1. Al2SbBi (P-4m2, no. 115): DFT (r2SCAN) mean atomic volume 30.8 Å³ per atom
2. Rb2SrCdCl6 (Fm-3m, no. 225): MACE-MPA-0 (machine-learned potential) elastic stiffness c11 44.76 GPa, elastic stiffness c12 12.50 GPa, elastic stiffness c44 -3.61 GPa
3. Mg3ZnSTe3 (R3m): MACE-MPA-0 (machine-learned potential) mean atomic volume 30.4 Å³ per atom
4. ordered In0.75Ga0.25N (I-42m, no. 121), (001) in-plane biaxial strain of +3%: TASK theoretical direct band gap 0.573 eV
5. CdPt5As (P4/mmm, no. 123), same cell size and shape as CdPt5P: HSE12 electronic DOS in a window of about ±0.2 eV centered on the Fermi energy 0.300 states/eV per atom
6. Cs2PdF6 (P-3m1, no. 164), under 10 GPa pressure: DFT (r2SCAN) volumetric change -18.84 %
7. Sc3Sb2Se (P-3m1, no. 164), same cell size and shape as Y3Sb2Se: DFT (r2SCAN) intrinsic resistivity at 300 K 54.5 μΩ cm
8. antiperovskite Mg3NBi, under 5 GPa pressure: DFT (r2SCAN) mean atomic volume 16.0 Å³ per atom
9. MgCu2Ga (P4/mmm), +3.6% shear strain between [100] and [001]: r2SCAN+D3(BJ) electronic DOS in a window of about ±0.2 eV centered on the Fermi energy 0.236 states/eV per atom, ⟨vF⟩ 11.30 10⁵ m/s, strain energy per atom 4.184 meV atom⁻¹, shear stress τ 2.735 GPa
10. Sr2Hf3S8 (C2/m, no. 12): hybrid DFT (HSE06) theoretical direct band gap 2.723 eV
11. RuPSe (P21/c, no. 14), under 12 GPa pressure: hybrid DFT (HSE06) theoretical VBM–CBM gap 0.98 eV
12. K2In2As2O (C2/m): DFT (r2SCAN) ω_max(Γ) of the simulation cell 585.3 cm⁻¹